DFT results

At the MACE-MPA-0 (machine-learned potential) level, CrB-type zirconium monosilicide (+3% biaxial strain in the (010) plane, other dimensions held) shows a strain energy of 33.62 meV per atom and an avg. in-plane stress (+ = tension) of 9.322 GPa.